{"formula": "gas-phase reaction HfCpCl3 + SiF(OH)(OSiH3)2 → Hf(OSiF(OSiH3)2)CpCl2 + HCl", "case": "second reactant: a molecular model of a silanol beside a fluoride; surface modeled: silica", "xc": "transition-state theory with Eckart tunneling on PBE0-D3(BJ)//ωB97X-D3(BJ)", "remark": "not checked against measurements; overstated, as the saddle lies below the reactants", "decadic logarithm of the reaction rate constant in cm³ per molecule per second at 100 °C in the high-pressure limit": -17.5, "decadic logarithm of the reaction rate constant in cm³ per molecule per second at 200 °C in the high-pressure limit": -17.6, "decadic logarithm of the reaction rate constant in cm³ per molecule per second at 300 °C in the high-pressure limit": -17.6, "decadic logarithm of the reaction rate constant in cm³ per molecule per second at 400 °C in the high-pressure limit": -17.6}
{"formula": "gas-phase ligand-exchange reaction InF3 + Si2H6 → InHF2 + SiH3SiH2F", "xc": "transition-state theory with Eckart tunneling on CCSD(T)//ωB97X-D3(BJ)", "remark": "not checked against measurements; overstated, as the saddle lies below the reactants; its basis overbinds saddles with such heavy atoms, so the barrier is probably too low", "decadic logarithm of the reaction rate constant in cm³ per molecule per second at 100 °C in the high-pressure limit": -12.9, "decadic logarithm of the reaction rate constant in cm³ per molecule per second at 200 °C in the high-pressure limit": -13.2, "decadic logarithm of the reaction rate constant in cm³ per molecule per second at 300 °C in the high-pressure limit": -13.3, "decadic logarithm of the reaction rate constant in cm³ per molecule per second at 400 °C in the high-pressure limit": -13.3}
{"formula": "gas-phase ligand-exchange reaction TiBr4 + SiH2Cl2 → TiBr3Cl + SiH2BrCl", "xc": "transition-state theory with Eckart tunneling on r2SCAN-D4//ωB97X-D3(BJ)", "remark": "not checked against measurements", "decadic logarithm of the reaction rate constant in cm³ per molecule per second at 100 °C in the high-pressure limit": -29.3, "decadic logarithm of the reaction rate constant in cm³ per molecule per second at 200 °C in the high-pressure limit": -26.1, "decadic logarithm of the reaction rate constant in cm³ per molecule per second at 300 °C in the high-pressure limit": -24.0, "decadic logarithm of the reaction rate constant in cm³ per molecule per second at 400 °C in the high-pressure limit": -22.6}
{"formula": "bimolecular abstraction CuI + SiH3 → Cu + SiH3I in the gas phase", "xc": "transition-state theory with Eckart tunneling on PBE0-D3(BJ)//ωB97X-D3(BJ)", "remark": "not checked against measurements; overstated, as the saddle lies below the reactants", "decadic logarithm of the reaction rate constant in cm³ per molecule per second at 100 °C in the high-pressure limit": -9.4, "decadic logarithm of the reaction rate constant in cm³ per molecule per second at 200 °C in the high-pressure limit": -9.3, "decadic logarithm of the reaction rate constant in cm³ per molecule per second at 300 °C in the high-pressure limit": -9.3, "decadic logarithm of the reaction rate constant in cm³ per molecule per second at 400 °C in the high-pressure limit": -9.4}
{"formula": "gas-phase reaction Al(CH3)3 + SiH(OSiH3)3 → AlH(CH3)2 + Si(CH3)(OSiH3)3", "case": "second reactant: a molecular model of a hydride; surface modeled: silica", "xc": "transition-state theory with Eckart tunneling on PBE0-D3(BJ)//ωB97X-D3(BJ)", "remark": "not checked against measurements", "decadic logarithm of the reaction rate constant in cm³ per molecule per second at 100 °C in the high-pressure limit": -25.7, "decadic logarithm of the reaction rate constant in cm³ per molecule per second at 200 °C in the high-pressure limit": -23.7, "decadic logarithm of the reaction rate constant in cm³ per molecule per second at 300 °C in the high-pressure limit": -22.3, "decadic logarithm of the reaction rate constant in cm³ per molecule per second at 400 °C in the high-pressure limit": -21.3}
{"formula": "PtCl(CO)2 + HCl abstraction channel of the gas-phase H + PtCl2(CO)2 reaction", "xc": "transition-state theory with Eckart tunneling on CCSD(T)//ωB97X-D3(BJ)", "remark": "not checked against measurements; in ωB97M-V at 300 °C it's limited by collisions, so only an upper bound; overstated, as the saddle lies below the reactants; strong spin-orbit coupling is left out; its basis overbinds saddles with such heavy atoms, so the barrier is probably too low", "decadic logarithm of the reaction rate constant in cm³ per molecule per second at 100 °C in the high-pressure limit": -8.7, "decadic logarithm of the reaction rate constant in cm³ per molecule per second at 200 °C in the high-pressure limit": -8.6, "decadic logarithm of the reaction rate constant in cm³ per molecule per second at 300 °C in the high-pressure limit": -8.6, "decadic logarithm of the reaction rate constant in cm³ per molecule per second at 400 °C in the high-pressure limit": -8.5}
{"formula": "the gas-phase insertion SiH4 + SiH2 → Si2H6", "xc": "transition-state theory with Eckart tunneling on r2SCAN-D4//ωB97X-D3(BJ)", "remark": "the same calculation in ωB97M-V missed its lab check on rates; part of the path wasn't followed, so the barrier may be higher; overstated, as the saddle lies below the reactants; may be far slower at low pressure", "decadic logarithm of the reaction rate constant in cm³ per molecule per second at 100 °C in the high-pressure limit": -9.3, "decadic logarithm of the reaction rate constant in cm³ per molecule per second at 200 °C in the high-pressure limit": -9.2, "decadic logarithm of the reaction rate constant in cm³ per molecule per second at 300 °C in the high-pressure limit": -9.2, "decadic logarithm of the reaction rate constant in cm³ per molecule per second at 400 °C in the high-pressure limit": -9.2}
{"formula": "gas-phase ligand substitution of In(CH3)3 with SiH3N(CH3)2, giving In(N(CH3)2)(CH3)2 and releasing SiH3CH3", "xc": "transition-state theory with Eckart tunneling on r2SCAN-D4//ωB97X-D3(BJ)", "remark": "not checked against measurements", "decadic logarithm of the reaction rate constant in cm³ per molecule per second at 100 °C in the high-pressure limit": -24.9, "decadic logarithm of the reaction rate constant in cm³ per molecule per second at 200 °C in the high-pressure limit": -23.1, "decadic logarithm of the reaction rate constant in cm³ per molecule per second at 300 °C in the high-pressure limit": -21.9, "decadic logarithm of the reaction rate constant in cm³ per molecule per second at 400 °C in the high-pressure limit": -21.1}
{"formula": "gas-phase ligand exchange Ru(EtCp)(dmpd) + Al(CH3)3 → Ru(dmpd)(CH3) + Al(EtCp)(CH3)2", "case": "dmpd: 2,4-dimethylpentadienyl", "xc": "transition-state theory with Eckart tunneling on PBE0-D3(BJ)//ωB97X-D3(BJ)", "remark": "not checked against measurements; in ωB97M-V at 300 °C it's limited by the products' separation, so only an upper bound", "decadic logarithm of the reaction rate constant in cm³ per molecule per second at 100 °C in the high-pressure limit": -40.8, "decadic logarithm of the reaction rate constant in cm³ per molecule per second at 200 °C in the high-pressure limit": -33.8, "decadic logarithm of the reaction rate constant in cm³ per molecule per second at 300 °C in the high-pressure limit": -29.3, "decadic logarithm of the reaction rate constant in cm³ per molecule per second at 400 °C in the high-pressure limit": -26.2}
{"formula": "gas-phase ligand-exchange reaction TaBr5 + SiH2Cl2 → TaHBr4 + SiHBrCl2", "xc": "transition-state theory with Eckart tunneling on r2SCAN-D4//ωB97X-D3(BJ)", "remark": "not checked against measurements", "decadic logarithm of the reaction rate constant in cm³ per molecule per second at 100 °C in the high-pressure limit": -24.8, "decadic logarithm of the reaction rate constant in cm³ per molecule per second at 200 °C in the high-pressure limit": -22.8, "decadic logarithm of the reaction rate constant in cm³ per molecule per second at 300 °C in the high-pressure limit": -21.4, "decadic logarithm of the reaction rate constant in cm³ per molecule per second at 400 °C in the high-pressure limit": -20.5}
{"formula": "gas-phase ligand substitution of PtCl2(CO)2 with SiH3N(CH3)2, giving Pt(N(CH3)2)Cl(CO)2 and releasing SiH3Cl", "xc": "transition-state theory with Eckart tunneling on r2SCAN-D4//ωB97X-D3(BJ)", "remark": "not checked against measurements", "decadic logarithm of the reaction rate constant in cm³ per molecule per second at 100 °C in the high-pressure limit": -23.6, "decadic logarithm of the reaction rate constant in cm³ per molecule per second at 200 °C in the high-pressure limit": -22.1, "decadic logarithm of the reaction rate constant in cm³ per molecule per second at 300 °C in the high-pressure limit": -21.1, "decadic logarithm of the reaction rate constant in cm³ per molecule per second at 400 °C in the high-pressure limit": -20.4}
{"formula": "gas-phase abstraction Ru(cymene)(tmm) + CH3 → Ru(cyclo[C(C(CH3)2)CHCHC(CH3)CHCH])(tmm) + CH4", "case": "cymene: p-cymene, tmm: trimethylenemethane", "xc": "transition-state theory with Eckart tunneling on r2SCAN-D4//ωB97X-D3(BJ)", "remark": "not checked against measurements", "decadic logarithm of the reaction rate constant in cm³ per molecule per second at 100 °C in the high-pressure limit": -15.5, "decadic logarithm of the reaction rate constant in cm³ per molecule per second at 200 °C in the high-pressure limit": -15.1, "decadic logarithm of the reaction rate constant in cm³ per molecule per second at 300 °C in the high-pressure limit": -14.8, "decadic logarithm of the reaction rate constant in cm³ per molecule per second at 400 °C in the high-pressure limit": -14.5}
{"formula": "gas-phase abstraction Ir(EtCp)(chd) + H → Ir(cyclo[C(CH2CH2)CHCHCHCH])(chd) + H2", "case": "chd: 1,3-cyclohexadiene", "xc": "transition-state theory with Eckart tunneling on PW6B95-D3(BJ)//ωB97X-D3(BJ)", "remark": "not checked against measurements", "decadic logarithm of the reaction rate constant in cm³ per molecule per second at 100 °C in the high-pressure limit": -15.2, "decadic logarithm of the reaction rate constant in cm³ per molecule per second at 200 °C in the high-pressure limit": -14.4, "decadic logarithm of the reaction rate constant in cm³ per molecule per second at 300 °C in the high-pressure limit": -13.7, "decadic logarithm of the reaction rate constant in cm³ per molecule per second at 400 °C in the high-pressure limit": -13.3}
{"formula": "gas-phase reaction Ru(tmm)(CO)2 + HOSiH2OSiH2OH → RuH(OSiH2OSiH2OH)(tmm)(CO)2", "case": "second reactant: a molecular model of a pair of neighbouring silanols; surface modeled: silica; tmm: trimethylenemethane", "xc": "transition-state theory with Eckart tunneling on ωB97M-V//ωB97X-D3(BJ)", "remark": "not checked against measurements; in ωB97M-V at 300 °C it's limited by the product's own Gibbs energy, so only an upper bound; the pair has a much lower bound form, so the molecule may stay on the site instead; the new group bends back onto the metal, which a surface may not allow; a proton relay through the neighboring OH wasn't searched, and can be far lower; a species has a lower, rearranged form; needs a change of spin, so may be far slower; a species is a high-lying triplet, not what would really form", "decadic logarithm of the infinite-pressure rate coefficient in cm³ s⁻¹ molecule⁻¹ for the singlet route at 100 °C": -32.8, "decadic logarithm of the infinite-pressure rate coefficient in cm³ s⁻¹ molecule⁻¹ for the singlet route at 200 °C": -29.1, "decadic logarithm of the infinite-pressure rate coefficient in cm³ s⁻¹ molecule⁻¹ for the singlet route at 300 °C": -26.5, "decadic logarithm of the infinite-pressure rate coefficient in cm³ s⁻¹ molecule⁻¹ for the singlet route at 400 °C": -24.7}
{"formula": "the gas-phase protolysis WOCl4 + (CH3)2NNH2 → WO(CH3N(CH3)NH)Cl3 + HCl", "xc": "transition-state theory with Eckart tunneling on r2SCAN-D4//ωB97X-D3(BJ)", "remark": "the same calculation in ωB97M-V missed its lab check on rates; overstated, as the saddle lies below the reactants", "decadic logarithm of the reaction rate constant in cm³ per molecule per second at 100 °C in the high-pressure limit": -11.9, "decadic logarithm of the reaction rate constant in cm³ per molecule per second at 200 °C in the high-pressure limit": -12.7, "decadic logarithm of the reaction rate constant in cm³ per molecule per second at 300 °C in the high-pressure limit": -13.2, "decadic logarithm of the reaction rate constant in cm³ per molecule per second at 400 °C in the high-pressure limit": -13.5}
{"formula": "silyl-transfer reaction ScBr3 + Si2H6 → Sc(SiH3)Br2 + SiH3Br in the gas phase", "xc": "transition-state theory with Eckart tunneling on ωB97M-V//ωB97X-D3(BJ)", "remark": "not checked against measurements", "decadic logarithm of the reaction rate constant in cm³ per molecule per second at 100 °C in the high-pressure limit": -28.3, "decadic logarithm of the reaction rate constant in cm³ per molecule per second at 200 °C in the high-pressure limit": -25.3, "decadic logarithm of the reaction rate constant in cm³ per molecule per second at 300 °C in the high-pressure limit": -23.4, "decadic logarithm of the reaction rate constant in cm³ per molecule per second at 400 °C in the high-pressure limit": -22.0}
{"formula": "gas-phase oxidative addition RhCp(CO) + CH4 → RhH(CH3)Cp(CO)", "xc": "transition-state theory with Eckart tunneling on PBE0-D3(BJ)//ωB97X-D3(BJ)", "remark": "the same calculation in ωB97M-V missed its lab check on rates; overstated, as the saddle lies below the reactants; may be far slower at low pressure", "decadic logarithm of the reaction rate constant in cm³ per molecule per second at 100 °C in the high-pressure limit": -9.4, "decadic logarithm of the reaction rate constant in cm³ per molecule per second at 200 °C in the high-pressure limit": -10.0, "decadic logarithm of the reaction rate constant in cm³ per molecule per second at 300 °C in the high-pressure limit": -10.4, "decadic logarithm of the reaction rate constant in cm³ per molecule per second at 400 °C in the high-pressure limit": -10.7}
{"formula": "the gas-phase protolysis PtCl2(CO)2 + HCOOH → Pt(HCOO)Cl(CO)2 + HCl", "xc": "transition-state theory with Eckart tunneling on PBE0-D3(BJ)//ωB97X-D3(BJ)", "remark": "the same calculation in ωB97M-V missed its lab check on rates", "decadic logarithm of the reaction rate constant in cm³ per molecule per second at 100 °C in the high-pressure limit": -20.4, "decadic logarithm of the reaction rate constant in cm³ per molecule per second at 200 °C in the high-pressure limit": -19.3, "decadic logarithm of the reaction rate constant in cm³ per molecule per second at 300 °C in the high-pressure limit": -18.5, "decadic logarithm of the reaction rate constant in cm³ per molecule per second at 400 °C in the high-pressure limit": -17.9}
{"formula": "gas-phase reaction HfCpCl3 + Si(OSiH3)3 → HfCpCl2 + SiCl(OSiH3)3", "case": "second reactant: a molecular model of an E′ centre, which is a threefold Si with an unpaired electron; surface modeled: silica", "xc": "transition-state theory with Eckart tunneling on PW6B95-D3(BJ)//ωB97X-D3(BJ)", "remark": "not checked against measurements; overstated, as the saddle lies below the reactants; strong spin-orbit coupling is left out", "decadic logarithm of the reaction rate constant in cm³ per molecule per second at 100 °C in the high-pressure limit": -17.5, "decadic logarithm of the reaction rate constant in cm³ per molecule per second at 200 °C in the high-pressure limit": -17.5, "decadic logarithm of the reaction rate constant in cm³ per molecule per second at 300 °C in the high-pressure limit": -17.4, "decadic logarithm of the reaction rate constant in cm³ per molecule per second at 400 °C in the high-pressure limit": -17.4}
{"formula": "the gas-phase protolysis MoOF4 + HCl → MoOClF3 + HF", "xc": "transition-state theory with Eckart tunneling on PW6B95-D3(BJ)//ωB97X-D3(BJ)", "remark": "the same calculation in ωB97M-V missed its lab check on rates; part of the path wasn't followed, so the barrier may be higher", "decadic logarithm of the reaction rate constant in cm³ per molecule per second at 100 °C in the high-pressure limit": -20.4, "decadic logarithm of the reaction rate constant in cm³ per molecule per second at 200 °C in the high-pressure limit": -18.8, "decadic logarithm of the reaction rate constant in cm³ per molecule per second at 300 °C in the high-pressure limit": -17.8, "decadic logarithm of the reaction rate constant in cm³ per molecule per second at 400 °C in the high-pressure limit": -17.0}
{"formula": "the gas-phase oxidative addition Pt(CH3)2(cod) + NH3 → PtH(CH3)2(NH2)(cod)", "case": "cod: 1,5-cyclooctadiene", "xc": "transition-state theory with Eckart tunneling on PW6B95-D3(BJ)//ωB97X-D3(BJ)", "remark": "the same calculation in ωB97M-V missed its lab check on rates; may be far slower at low pressure", "decadic logarithm of the reaction rate constant in cm³ per molecule per second at 100 °C in the high-pressure limit": -42.0, "decadic logarithm of the reaction rate constant in cm³ per molecule per second at 200 °C in the high-pressure limit": -36.0, "decadic logarithm of the reaction rate constant in cm³ per molecule per second at 300 °C in the high-pressure limit": -32.0, "decadic logarithm of the reaction rate constant in cm³ per molecule per second at 400 °C in the high-pressure limit": -29.2}
{"formula": "gas-phase reaction RuCp2 + SiCl(OSiH3)3 → RuCpCl + Si(OSiH3)3(cyclo[CHCHCHCHCH])", "case": "second reactant: a molecular model of a chloride; surface modeled: silica", "xc": "transition-state theory with Eckart tunneling on PW6B95-D3(BJ)//ωB97X-D3(BJ)", "remark": "not checked against measurements", "decadic logarithm of the reaction rate constant in cm³ per molecule per second at 100 °C in the high-pressure limit": -46.9, "decadic logarithm of the reaction rate constant in cm³ per molecule per second at 200 °C in the high-pressure limit": -40.5, "decadic logarithm of the reaction rate constant in cm³ per molecule per second at 300 °C in the high-pressure limit": -36.3, "decadic logarithm of the reaction rate constant in cm³ per molecule per second at 400 °C in the high-pressure limit": -33.3}
{"formula": "gas-phase oxidative addition Ir(C2H4)(acac) + NH3 → IrH(C2H4)(acac)(NH2)", "case": "acac: acetylacetonate", "xc": "transition-state theory with Eckart tunneling on PW6B95-D3(BJ)//ωB97X-D3(BJ)", "remark": "the same calculation in ωB97M-V missed its lab check on rates; overstated, as the saddle lies below the reactants; may be far slower at low pressure; the pair may be trapped as a complex", "decadic logarithm of the reaction rate constant in cm³ per molecule per second at 100 °C in the high-pressure limit": -9.3, "decadic logarithm of the reaction rate constant in cm³ per molecule per second at 200 °C in the high-pressure limit": -9.3, "decadic logarithm of the reaction rate constant in cm³ per molecule per second at 300 °C in the high-pressure limit": -9.6, "decadic logarithm of the reaction rate constant in cm³ per molecule per second at 400 °C in the high-pressure limit": -10.1}
{"formula": "the gas-phase reaction Si(CH3)3(NHSi(CH3)3) + HOSiH2OSiH2OH → Si(CH3)3(OSiH2OSiH2OH) + Si(CH3)3(NH2)", "case": "second reactant: a molecular model of a pair of neighbouring silanols; surface modeled: silica", "xc": "transition-state theory with Eckart tunneling on r2SCAN-D4//ωB97X-D3(BJ)", "remark": "not checked against measurements; a proton relay through the neighboring OH wasn't searched, and can be far lower", "decadic logarithm of the reaction rate constant in cm³ per molecule per second at 100 °C in the high-pressure limit": -25.0, "decadic logarithm of the reaction rate constant in cm³ per molecule per second at 200 °C in the high-pressure limit": -23.6, "decadic logarithm of the reaction rate constant in cm³ per molecule per second at 300 °C in the high-pressure limit": -22.6, "decadic logarithm of the reaction rate constant in cm³ per molecule per second at 400 °C in the high-pressure limit": -21.9}
{"formula": "gas-phase reaction Mo(cyclo[CH2CHCHCHCHCHCH])(CO)2 + cyclo[NHSiH2NHSiH2] → MoH(cyclo[CH2CHCHCHCHCHCH])(cyclo[NSiH2NHSiH2])(CO)2", "case": "second reactant: a molecular model of a silazane ring of two Si; surface modeled: silicon nitride", "xc": "transition-state theory with Eckart tunneling on PBE0-D3(BJ)//ωB97X-D3(BJ)", "remark": "not checked against measurements; a structure keeps a stray imaginary mode", "decadic logarithm of the reaction rate constant in cm³ per molecule per second at 100 °C in the high-pressure limit": -14.9, "decadic logarithm of the reaction rate constant in cm³ per molecule per second at 200 °C in the high-pressure limit": -15.0, "decadic logarithm of the reaction rate constant in cm³ per molecule per second at 300 °C in the high-pressure limit": -15.0, "decadic logarithm of the reaction rate constant in cm³ per molecule per second at 400 °C in the high-pressure limit": -15.0}
{"formula": "protonolysis reaction SiHCl3(g) + N2H4(g) → SiHCl2NHNH2(g) + HCl(g)", "xc": "transition-state theory with Eckart tunneling on r2SCAN-D4//ωB97X-D3(BJ)", "remark": "the same calculation in ωB97M-V missed its lab check on rates", "decadic logarithm of the reaction rate constant in cm³ per molecule per second at 100 °C in the high-pressure limit": -18.4, "decadic logarithm of the reaction rate constant in cm³ per molecule per second at 200 °C in the high-pressure limit": -17.6, "decadic logarithm of the reaction rate constant in cm³ per molecule per second at 300 °C in the high-pressure limit": -17.0, "decadic logarithm of the reaction rate constant in cm³ per molecule per second at 400 °C in the high-pressure limit": -16.6}
{"formula": "gas-phase ligand-exchange reaction MoO2Br2 + Al(C2H5)3 → MoO2(C2H5)Br + Al(C2H5)2Br", "xc": "transition-state theory with Eckart tunneling on r2SCAN-D4//ωB97X-D3(BJ)", "remark": "not checked against measurements; overstated, as the saddle lies below the reactants", "decadic logarithm of the reaction rate constant in cm³ per molecule per second at 100 °C in the high-pressure limit": -10.2, "decadic logarithm of the reaction rate constant in cm³ per molecule per second at 200 °C in the high-pressure limit": -11.4, "decadic logarithm of the reaction rate constant in cm³ per molecule per second at 300 °C in the high-pressure limit": -12.3, "decadic logarithm of the reaction rate constant in cm³ per molecule per second at 400 °C in the high-pressure limit": -12.8}
{"formula": "the gas-phase protolysis ZnCl2 + HI → ZnClI + HCl", "xc": "transition-state theory with Eckart tunneling on PW6B95-D3(BJ)//ωB97X-D3(BJ)", "remark": "the same calculation in ωB97M-V missed its lab check on rates", "decadic logarithm of the reaction rate constant in cm³ per molecule per second at 100 °C in the high-pressure limit": -12.1, "decadic logarithm of the reaction rate constant in cm³ per molecule per second at 200 °C in the high-pressure limit": -12.0, "decadic logarithm of the reaction rate constant in cm³ per molecule per second at 300 °C in the high-pressure limit": -12.0, "decadic logarithm of the reaction rate constant in cm³ per molecule per second at 400 °C in the high-pressure limit": -11.9}
{"formula": "the gas-phase reaction Hf(CH3O)(MeCp)2(CH3) + C6H5OH → Hf(OC6H5)(CH3O)(MeCp)(CH3) + MeCpH", "case": "second reactant: a molecular model of a phenolic hydroxyl; surface modeled: an oxidised carbon mask, or a resist; MeCpH: 1-methylcyclopentadiene", "xc": "transition-state theory with Eckart tunneling on ωB97M-V//ωB97X-D3(BJ)", "remark": "not checked against measurements; part of the path wasn't followed, so the barrier may be higher", "decadic logarithm of the reaction rate constant in cm³ per molecule per second at 100 °C in the high-pressure limit": -23.3, "decadic logarithm of the reaction rate constant in cm³ per molecule per second at 200 °C in the high-pressure limit": -21.9, "decadic logarithm of the reaction rate constant in cm³ per molecule per second at 300 °C in the high-pressure limit": -21.0, "decadic logarithm of the reaction rate constant in cm³ per molecule per second at 400 °C in the high-pressure limit": -20.3}
{"formula": "the gas-phase ligand exchange Ir(acac)(CO)2 + SiH3N(CH3)2 → Ir(N(CH3)2)(CO)2 + SiH3OC(CH3)(CHC(CH3)(O))", "case": "acac: acetylacetonate", "xc": "transition-state theory with Eckart tunneling on ωB97M-V//ωB97X-D3(BJ)", "remark": "not checked against measurements; a far lower saddle may exist", "decadic logarithm of the reaction rate constant in cm³ per molecule per second at 100 °C in the high-pressure limit": -27.8, "decadic logarithm of the reaction rate constant in cm³ per molecule per second at 200 °C in the high-pressure limit": -24.9, "decadic logarithm of the reaction rate constant in cm³ per molecule per second at 300 °C in the high-pressure limit": -23.3, "decadic logarithm of the reaction rate constant in cm³ per molecule per second at 400 °C in the high-pressure limit": -22.2}
{"formula": "Ni(acac)2 + AlH3 → NiH(acac) + AlH2(acac) (ligand exchange, gas phase)", "case": "acac: acetylacetonate", "xc": "transition-state theory with Eckart tunneling on PW6B95-D3(BJ)//ωB97X-D3(BJ)", "remark": "not checked against measurements; in ωB97M-V at 300 °C it's limited by collisions, so only an upper bound; a ground state's spin is unsure; overstated, as the saddle lies below the reactants", "decadic logarithm of the reaction rate constant in cm³ per molecule per second at 100 °C in the high-pressure limit": -9.4, "decadic logarithm of the reaction rate constant in cm³ per molecule per second at 200 °C in the high-pressure limit": -9.3, "decadic logarithm of the reaction rate constant in cm³ per molecule per second at 300 °C in the high-pressure limit": -9.3, "decadic logarithm of the reaction rate constant in cm³ per molecule per second at 400 °C in the high-pressure limit": -9.2}
{"formula": "gas-phase reaction HfCl4 + HOSiH2OSiH2OH → Hf(OSiH2OSiH2OH)Cl3 + HCl", "case": "second reactant: a molecular model of a pair of neighbouring silanols; surface modeled: silica", "xc": "transition-state theory with Eckart tunneling on PBE0-D3(BJ)//ωB97X-D3(BJ)", "remark": "not checked against measurements; a proton relay through the neighboring OH wasn't searched, and can be far lower; another of the model's groups binds in the highest saddle, which may lie too low; overstated, as the saddle lies below the reactants", "decadic logarithm of the reaction rate constant in cm³ per molecule per second at 100 °C in the high-pressure limit": -9.6, "decadic logarithm of the reaction rate constant in cm³ per molecule per second at 200 °C in the high-pressure limit": -10.1, "decadic logarithm of the reaction rate constant in cm³ per molecule per second at 300 °C in the high-pressure limit": -11.0, "decadic logarithm of the reaction rate constant in cm³ per molecule per second at 400 °C in the high-pressure limit": -11.7}